DFT (r2SCAN) run on tetragonal Al3 Cu12 Si1 [P4/mmm] finished: average volume per atom = 11.9 A^3/atom
DFT (r2SCAN) run on CuPdSbSe3 [P212121] finished: average volume per atom = 22.9 A^3/atom